DFT results

Formula  Space group  System  Method  ΔE vs. the undeformed cell [meV atom⁻¹]  Average in-plane stress (tensile positive) [GPa]
SiO2  C2/c  -0.8% biaxial strain in the (010) plane  non-SCC DFTB (tight binding)  0.546  -0.783